Computed values

Calculations on SiH3Cl adsorbed on W(110) with r2SCAN+rVV10//rev-vdW-DF2 (remark: the same calculation in rev-vdW-DF2 missed its lab check on binding energies; some starts fell apart, so it may be short-lived) yield a free energy of adsorption with harmonic vibrational contributions at 200 °C and 10 Pa of -2.03 eV, a free energy of adsorption with harmonic vibrational contributions at 300 °C and 10 Pa of -1.77 eV and a free energy of adsorption with harmonic vibrational contributions at 400 °C and 10 Pa of -1.52 eV.
With rev-vdW-DF2, we obtain for SiO* on Ru(10-15) (remark: this method missed its lab check on binding energies) a free energy of adsorption with harmonic vibrational contributions at 200 °C and 10 Pa of -2.93 eV, a free energy of adsorption with harmonic vibrational contributions at 300 °C and 10 Pa of -2.68 eV and a free energy of adsorption with harmonic vibrational contributions at 400 °C and 10 Pa of -2.43 eV.
Calculations on HCl adspecies on the Si-terminated (011) surface of IrSi (cell axes b < a < c) with r2SCAN+rVV10//rev-vdW-DF2 (remark: the same calculation in rev-vdW-DF2 missed its lab check on binding energies) yield a free energy of adsorption with harmonic vibrational contributions at 200 °C and 10 Pa of 0.58 eV, a free energy of adsorption with harmonic vibrational contributions at 300 °C and 10 Pa of 0.78 eV and a free energy of adsorption with harmonic vibrational contributions at 400 °C and 10 Pa of 0.98 eV.
With r2SCAN+rVV10//rev-vdW-DF2, we obtain for SiCl4 adsorbed on Si/Ti-terminated C54-TiSi2(131) (axes a < b < c) (remark: the same calculation in rev-vdW-DF2 missed its lab check on binding energies) a free energy of adsorption with harmonic vibrational contributions at 200 °C and 10 Pa of 0.36 eV, a free energy of adsorption with harmonic vibrational contributions at 300 °C and 10 Pa of 0.59 eV and a free energy of adsorption with harmonic vibrational contributions at 400 °C and 10 Pa of 0.82 eV.
Calculations on MoCl3 adsorbate on Mo5Si3(110), Si-terminated with RPBE//rev-vdW-DF2 (remark: the same calculation in rev-vdW-DF2 missed its lab check on binding energies) yield a free energy of adsorption with harmonic vibrational contributions at 200 °C and 10 Pa of -1.74 eV, a free energy of adsorption with harmonic vibrational contributions at 300 °C and 10 Pa of -1.44 eV and a free energy of adsorption with harmonic vibrational contributions at 400 °C and 10 Pa of -1.15 eV.
Calculations on Ir(CH2CHCH2)3 adsorbed on Ir(211) with optB88-vdW//rev-vdW-DF2 (remark: the same calculation in rev-vdW-DF2 missed its lab check on binding energies) yield a free energy of adsorption with harmonic vibrational contributions at 200 °C and 10 Pa of -3.90 eV, a free energy of adsorption with harmonic vibrational contributions at 300 °C and 10 Pa of -3.58 eV and a free energy of adsorption with harmonic vibrational contributions at 400 °C and 10 Pa of -3.27 eV.
Calculations on adsorbed SiClI3 on Si-terminated tetragonal WSi2(112) with r2SCAN+rVV10//rev-vdW-DF2 (remark: the same calculation in rev-vdW-DF2 missed its lab check on binding energies; an adsorbate has partly split) yield a free energy of adsorption with harmonic vibrational contributions at 200 °C and 10 Pa of 0.25 eV, a free energy of adsorption with harmonic vibrational contributions at 300 °C and 10 Pa of 0.51 eV and a free energy of adsorption with harmonic vibrational contributions at 400 °C and 10 Pa of 0.76 eV.
With RPBE//rev-vdW-DF2, we obtain for NO adsorbed on the Al/Sc-terminated Al3Sc(111) surface (remark: the same calculation in rev-vdW-DF2 missed its lab check on binding energies) a free energy of adsorption with harmonic vibrational contributions at 200 °C and 10 Pa of -1.17 eV, a free energy of adsorption with harmonic vibrational contributions at 300 °C and 10 Pa of -0.91 eV and a free energy of adsorption with harmonic vibrational contributions at 400 °C and 10 Pa of -0.66 eV.